Simulation summary

GdTlPo2 (space group R-3m), 155Gd Mössbauer spectrum | r2SCAN+rVV10 | Gd Mössbauer isomer shift with respect to a source in SmPd3 0.54 mm/s | nuclear quadrupole coupling constant of gadolinium -0.32 mm/s | principal component of the electric field gradient at the gadolinium site -0.72 ×10²¹ V/m² | quadrupole asymmetry parameter for gadolinium 0.17